crystal & system & functional & remark & result \\
\hline
bare Pt(111) & one impact of a neutral 6.8 eV Xe atom, incident at 45° from the normal, on a line that passes 0.70 Å from Pt at the top and 1.57 Å from Pt at the top, slab at 0 K, depths below the host's highest atom, negative above it & r2SCAN molecular dynamics & one trajectory, not a mean & kinetic energy of the target slab 359.6 fs into the simulation 1.79 eV \\
clean W(100) & one impact of a neutral 8 eV He atom, target at 0 K, bombarded at normal incidence, line of incidence 0.93 Å from W in the surface plane and 1.44 Å from W 1.5 Å beneath it, depth zero at the highest host atom, negative on the vacuum side & r2SCAN molecular dynamics & one trajectory, not a mean & kinetic energy of the target slab 0.7 fs into the simulation 0.00 eV; kinetic energy of the target slab 4 fs into the simulation 0.00 eV; kinetic energy of the target slab 7.3 fs into the simulation 0.00 eV; kinetic energy of the target slab 10.7 fs into the simulation 0.00 eV; kinetic energy of the target slab 14.7 fs into the simulation 0.07 eV; kinetic energy of the target slab 15.4 fs into the simulation 0.11 eV \\
Cl-terminated Si(100)-(2×1) (one Cl per dimer atom) & one impact of a neutral 50 eV Ar atom, incident at 75° from the normal, on a line that passes 1.52 Å from Cl 1.9 Å above the top and 0.90 Å from Cl 1.9 Å above the top, slab at 0 K, depths below the host's highest atom, negative above it & r2SCAN molecular dynamics & one trajectory, not a mean & kinetic energy of the target slab 25.9 fs into the simulation 0.01 eV; kinetic energy of the target slab 30.1 fs into the simulation 0.02 eV; kinetic energy of the target slab 51.1 fs into the simulation 0.05 eV; kinetic energy of the target slab 58 fs into the simulation 1.06 eV; kinetic energy of the target slab 68.8 fs into the simulation 2.84 eV; kinetic energy of the target slab 96.5 fs into the simulation 5.21 eV \\
bare Cu(111) & one impact of a neutral 25 eV Ar atom, incident along the normal, on a line that passes 0.71 Å from Cu at the top and 1.90 Å from Cu at the top, slab at 0 K, depths below the host's highest atom, negative above it & r2SCAN molecular dynamics & one trajectory, not a mean & kinetic energy of the target slab 1.2 fs into the simulation 0.00 eV; kinetic energy of the target slab 7.1 fs into the simulation 0.00 eV; kinetic energy of the target slab 13 fs into the simulation 0.00 eV; kinetic energy of the target slab 19 fs into the simulation 0.01 eV; kinetic energy of the target slab 25.4 fs into the simulation 0.58 eV; kinetic energy of the target slab 28.6 fs into the simulation 3.60 eV \\
fluorinated m-HfO$_2$(-111) (18.3 F/nm²) & one impact of a neutral 35 eV Ar atom, incident along the normal, aimed at a point 0.1 Å from the highest Hf atom, on a line that passes 0.54 Å from F 1.8 Å above the top and 0.10 Å from Hf at the top, slab at 0 K, depths below the host's highest atom, negative above it & r2SCAN molecular dynamics & one trajectory, not a mean & kinetic energy of the target slab 1 fs into the simulation 0.00 eV; kinetic energy of the target slab 6 fs into the simulation 0.00 eV; kinetic energy of the target slab 11 fs into the simulation 0.05 eV; kinetic energy of the target slab 16.5 fs into the simulation 2.76 eV; kinetic energy of the target slab 19.1 fs into the simulation 7.80 eV; kinetic energy of the target slab 24.9 fs into the simulation 19.34 eV \\
graphite(0001) surface & one impact of a neutral 14 eV Ar atom, incidence angle 45° from the surface normal, impact parameters 2.00 and 1.01 Å to two top-layer C atoms, slab at 0 K, depth measured from the topmost host atom, positive inward & r2SCAN molecular dynamics & one trajectory, not a mean & kinetic energy of the target slab 145.6 fs into the simulation 4.21 eV \\